Computed values

crystal	symmetry	case	measured	method	remark	result
orthorhombic HgSO₄	Pmn2₁, No. 31	in the CdSO₄ lattice	-	PBEsol	-	Hill shear modulus 22.23 GPa; Young's modulus (Voigt–Reuss–Hill average) 61.31 GPa
monoclinic In₂Al₂As₃Bi	Pm, No. 6	-	-	PBEsol	-	Hill shear modulus 27.83 GPa; Young's modulus (Voigt–Reuss–Hill average) 71.47 GPa; isotropic Poisson ratio (VRH) 0.284; longitudinal acoustic velocity (polycrystalline average) 4.130 km/s; shear sound speed (polycrystalline) 2.269 km/s; Debye temperature from elastic constants 249.3 K
trigonal GaIn₂Sb₂As	P3m1, No. 156	-	-	SevenNet-0 (machine-learned potential)	-	Hill shear modulus 13.22 GPa; Young's modulus (Voigt–Reuss–Hill average) 35.60 GPa; single-crystal elastic constant C11 55.73 GPa; single-crystal elastic constant C12 29.67 GPa; single-crystal elastic constant C13 29.26 GPa; single-crystal elastic constant C33 61.42 GPa
trigonal ordered Cd₀.₅Hg₀.₅S	P3m1, No. 156	-	-	Stillinger-Weber (force field)	-	Hill shear modulus 32.37 GPa; Young's modulus (Voigt–Reuss–Hill average) 83.23 GPa; single-crystal elastic constant C11 110.1 GPa; single-crystal elastic constant C12 43.64 GPa; single-crystal elastic constant C13 39.90 GPa; single-crystal elastic constant C33 115.4 GPa
orthorhombic InAlAsBi	Pmm2, No. 25	-	-	PBEsol	doubtful	Hill shear modulus 23.02 GPa; Young's modulus (Voigt–Reuss–Hill average) 59.71 GPa; isotropic Poisson ratio (VRH) 0.297; longitudinal acoustic velocity (polycrystalline average) 3.667 km/s; shear sound speed (polycrystalline) 1.970 km/s; Debye temperature from elastic constants 211.2 K
tetragonal Bi₂Th	P4/nmm, No. 129	-	-	PET-OMat-S (machine-learned potential)	-	Hill shear modulus 24.23 GPa; Young's modulus (Voigt–Reuss–Hill average) 64.35 GPa; single-crystal elastic constant C11 96.59 GPa; single-crystal elastic constant C12 66.80 GPa; single-crystal elastic constant C13 39.51 GPa; single-crystal elastic constant C33 84.45 GPa
monoclinic AlLuSe₃	C2/m, No. 12	-	-	MACE-MPA-0 (machine-learned potential)	-	Hill shear modulus 13.28 GPa; Young's modulus (Voigt–Reuss–Hill average) 36.50 GPa; isotropic Poisson ratio (VRH) 0.374; longitudinal acoustic velocity (polycrystalline average) 3.312 km/s; shear sound speed (polycrystalline) 1.485 km/s; Debye temperature from elastic constants 172.4 K
trigonal Hg₃SSeTe	P3m1, No. 156	-	-	PBE	doubtful	Hill shear modulus 11.66 GPa; Young's modulus (Voigt–Reuss–Hill average) 31.90 GPa; single-crystal elastic constant C11 57.98 GPa; single-crystal elastic constant C12 32.85 GPa; single-crystal elastic constant C13 28.11 GPa; single-crystal elastic constant C33 69.15 GPa
cubic ordered In₀.₇₅Ga₀.₂₅As	P-43m, No. 215	-	-	PBE	doubtful	Hill shear modulus 21.03 GPa; Young's modulus (Voigt–Reuss–Hill average) 55.48 GPa; single-crystal elastic constant C11 71.44 GPa; single-crystal elastic constant C12 40.93 GPa; single-crystal elastic constant C44 26.08 GPa; isotropic Poisson ratio (VRH) 0.319
WZ AlAs	-	-	AlAs (F-43m): shear modulus = 42.4 GPa, Young's modulus = 116 GPa	GFN1-xTB (tight binding)	-	Hill shear modulus 27.43 GPa; Young's modulus (Voigt–Reuss–Hill average) 72.44 GPa; single-crystal elastic constant C11 106.2 GPa; single-crystal elastic constant C12 54.31 GPa; single-crystal elastic constant C13 37.64 GPa; single-crystal elastic constant C33 134.2 GPa
trigonal GaCu₂YO₄	P-3m1, No. 164	-	-	MACE-MPA-0 (machine-learned potential)	-	Hill shear modulus 29.75 GPa; Young's modulus (Voigt–Reuss–Hill average) 82.28 GPa; single-crystal elastic constant C11 142.4 GPa; single-crystal elastic constant C12 85.41 GPa; single-crystal elastic constant C13 85.82 GPa; single-crystal elastic constant C33 312.8 GPa
monoclinic ZrAl₄MgN₆	Cm, No. 8	-	-	PET-OMAD-S (machine-learned potential)	-	Hill shear modulus 84.93 GPa; Young's modulus (Voigt–Reuss–Hill average) 218.4 GPa; isotropic Poisson ratio (VRH) 0.286; longitudinal acoustic velocity (polycrystalline average) 8.750 km/s; shear sound speed (polycrystalline) 4.790 km/s; Debye temperature from elastic constants 704.6 K
trigonal ordered Hg₀.₅Zn₀.₅S₀.₇₅Se₀.₂₅	P3m1, No. 156	-	-	LDA	-	Hill shear modulus 21.85 GPa; Young's modulus (Voigt–Reuss–Hill average) 59.29 GPa; single-crystal elastic constant C11 91.78 GPa; single-crystal elastic constant C12 52.18 GPa; single-crystal elastic constant C13 52.24 GPa; single-crystal elastic constant C33 132.0 GPa
rhombohedral Ga₄InN₄Sb	R3m, No. 160	-	-	MACE-MPA-0 (machine-learned potential)	-	Hill shear modulus 16.22 GPa; Young's modulus (Voigt–Reuss–Hill average) 44.09 GPa; single-crystal elastic constant C11 156.7 GPa; single-crystal elastic constant C12 62.21 GPa; single-crystal elastic constant C13 3.17 GPa; single-crystal elastic constant C33 74.95 GPa
rhombohedral TiCs₄GeCl₁₂	R-3m, No. 166	-	-	SevenNet-0 (machine-learned potential)	-	Hill shear modulus 2.62 GPa; Young's modulus (Voigt–Reuss–Hill average) 7.18 GPa; single-crystal elastic constant C11 13.03 GPa; single-crystal elastic constant C12 7.45 GPa; single-crystal elastic constant C13 7.03 GPa; single-crystal elastic constant C33 13.30 GPa
rhombohedral PtMgO₂	R-3m, No. 166	-	-	SevenNet-0 (machine-learned potential)	-	Hill shear modulus 31.60 GPa; Young's modulus (Voigt–Reuss–Hill average) 85.02 GPa; single-crystal elastic constant C11 95.84 GPa; single-crystal elastic constant C12 64.92 GPa; single-crystal elastic constant C13 76.69 GPa; single-crystal elastic constant C33 298.1 GPa